compound & symmetry & system & method & remark & E$_{surf}$ [J/m²] \\
\hline
NaSn$_{2}$I$_{4}$Br & Cmcm & (010) slab & r2SCAN meta-GGA & - & 0.08 \\
Cu$_{2}$CdGe$_{3}$S$_{8}$ & P1 & (1$\bar{1}$0) slab & r2SCAN meta-GGA & may be polar & 0.36 \\
Cs6NaPb5Br18 & P-1 & (11-1) surface & r²SCAN+rVV10 & - & 0.25 \\
Cd$_{3}$BeTe$_{4}$ & P$\bar{4}$3m & (110) slab & r²SCAN+rVV10 & - & 0.39 \\
La$_{8}$PdTa$_{7}$O$_{31}$F & P1 & (010) slab & r2SCAN meta-GGA & - & 1.25 \\
HfNi & Pnma & (001) slab, non-spin-polarized & r2SCAN meta-GGA & - & 2.13 \\
La$_{2}$PtC & Cmcm & (130) slab & r2SCAN meta-GGA & - & 0.81 \\
Sc$_{4}$Cu$_{7}$Be & P$\bar{3}$m1 & (10$\bar{1}$1) slab & r2SCAN meta-GGA & - & 1.63 \\
Zr$_{4}$SnB$_{2}$N$_{2}$ & P6$_{3}$mc & (10$\bar{1}$0) slab & r2SCAN meta-GGA & - & 2.11 \\
Fe$_{5}$SiB$_{2}$ & I4/mcm & (213) slab & r2SCAN meta-GGA & - & 2.39 \\
PbCu$_{15}$ZnGa$_{8}$Al$_{7}$Te$_{32}$ & P$\bar{4}$ & (201) slab & r2SCAN meta-GGA & - & 0.40 \\
Hf$_{2}$SiN$_{4}$ & Fd$\bar{3}$m & (111) slab & DFT (PBEsol) & perhaps lowered by a distortion & 1.58 \\
ThGe & I4$_{1}$md & (114) slab & r2SCAN meta-GGA & - & 0.82 \\
Sc$_{3}$Nb$_{3}$Os$_{8}$Sn$_{2}$ & Pm$\bar{3}$m & (211) slab & r²SCAN+rVV10 & - & 2.97 \\
La$_{5}$W$_{2}$O$_{12}$ & C2/m & (11$\bar{1}$) slab & r²SCAN+U+rVV10 & - & 1.15 \\
Nb3RuPtB4 & Pmmn & (112) face & DFT (PBEsol) & - & 2.63 \\
Cs2C14Te3 & P1 & (001) surface & r2SCAN meta-GGA & - & 0.03 \\
Li$_{3}$Ga$_{3}$N$_{4}$ & R3m & (11$\bar{2}$3) slab & r2SCAN meta-GGA & - & 1.47 \\
Ru2ZnSn & Fm-3m & (210) surface & r²SCAN+rVV10 & - & 2.21 \\
pyrite iron disulphide & - & (210) slab, non-spin-polarized & r2SCAN meta-GGA & may be polar & 1.58 \\
Zr5N6 & C2/m & (131) surface & r2SCAN meta-GGA & - & 1.30 \\
ZrTiSe$_{4}$ & P2/m & (001) slab & r²SCAN+rVV10 & - & 0.17 \\
strontium dibromide & Pa$\bar{3}$ & (201) slab & r²SCAN+rVV10 & - & 0.35 \\
Mo$_{2}$AlB$_{2}$ & P4/mbm & (211) slab & r2SCAN meta-GGA & - & 2.93 \\